Be3CdSe2Te2 [R3m] was studied in PET-MAD-S 1.6 (machine-learned potential) (remark: without LO-TO splitting), where its highest-frequency Γ mode without LO–TO splitting equals 543 cm⁻¹.

BaOsRuO6 [P312] was studied in MACE-MPA-0 (machine-learned potential), where its Hill shear modulus equals 28.69 GPa, its Hill-averaged Young's modulus equals 77.68 GPa, its C11 equals 167.2 GPa, its C12 equals 99.19 GPa, its C13 equals 51.32 GPa and its C33 equals 104.0 GPa.

Zn2SSe [P3m1] (+2.25% uniaxial deformation along [0001]) was studied in Stillinger-Weber (force field), where its cell volume per atom equals 21.6 Å^3/atom.

Within GGA-PBEsol, BaSrMgSb2 [Cmc21] is found to have a polycrystalline shear wave velocity of 2.023 km s⁻¹ and an elastic Debye temperature θ_D of 205.2 K.

Within HSE, BeCd3Te3S [Cm] is found to have a calculated direct gap E_g,dir of 1.845 eV.

Ba3Sr3S2Se4 [Cm] was studied in HSE, where its ρ equals 4.489 g/cc, its ⟨d_NN⟩ equals 3.156 Å, its lattice parameter a equals 23.45 Å, its cell length b equals 4.510 Å, its lattice parameter c equals 7.827 Å and its cell angle beta (conventional cell) equals 109.5 deg.

Within HISS, L12 Ni3Pd is found to have a bulk elastic modulus of 127 GPa.

Within GGA-PBEsol, CaAuSb [P6_3mc] (remark: without LO-TO splitting) is found to have a highest-frequency Γ mode without LO–TO splitting of 218 cm⁻¹.